Simulation summary

At the optB88-vdW//rev-vdW-DF2 level, the reaction AlH(Cp)* → Al(Cp)* + H* on Al-terminated θ-CuAl2(001) (remark: the same calculation in rev-vdW-DF2 missed its lab check) shows a forward activation barrier from the adsorbed reactant of 0.24 eV.
According to r2SCAN on r2SCAN+rVV10 geometries, La in place of Hf paired with a vacancy of O at the 180° domain wall on (100) in polar orthorhombic (Pca21) HfO2 (with the tetragonal pattern kept and the polar layers in register, charge +1, defect at (0, 0, 0) and (0.25, -0.25, -0.25) of the non-polar parent's cell, 3-fold O site, one defect per 51 Å² of wall) (remark: not checked against measurements; the wall slides freely from some places; the fixed cell favours places midway through a step; the wall is held partway through a step, so it depends on the defects' spacing; uncorrected for its images' field, which can attract the wall) has an E$_{b}$ to the domain wall (positive if attractive) of 0.119 eV.
According to r²SCAN, H interstitial in 5:1:3 (In:Ga:Zn) amorphous In-Ga-Zn oxide (structure 3, 168 atoms per cell) (remark: a learned potential made the glass; not checked against measurements; the RPA puts such levels lower in energy; the trap may ionise in a larger cell) has a CTL (+1/-1) depth from the CBM, most stable site at each charge of -1.13 eV.
According to optB88-vdW//rev-vdW-DF2, the reaction Mo(acac)3(g) + 3/4 (CH3)3CNH2(g) → Mo(s) + 3/4 CH3CN(g) + 27/4 C2H4(g) + 3 CO2(g) (acac: acetylacetonate) (remark: this method missed its lab check, putting depositions too far uphill) has a ΔE$_{elec}$ of reaction of 6.92 eV, a Gibbs free energy change at 200 °C for gaseous reactants and products each at 1 bar of -0.26 eV, a Gibbs free energy change at 300 °C for gaseous reactants and products each at 1 bar of -1.62 eV and a Gibbs free energy change at 400 °C for gaseous reactants and products each at 1 bar of -2.95 eV.